Calculations on Sr2Ge [No. 225] with HLE16 yield an effective mass of electrons of 0.94 m₀.
Calculations on MoCo2Au2 [P-3m1] with SevenNet-l3i5 (machine-learned potential) yield a softest optical mode frequency at q = 0 (negative if unstable) of -65.58 cm^-1.
Calculations on ZnAgSr2 [No. 123] with DFT (LDA) yield an atomic volume of 26.7 Å³/atom.
With DFT-r2SCAN, we obtain for K4HClBr2 [No. 10] (+2.25% biaxial strain in the (001) plane) an atomic volume of 32.7 Å³/atom.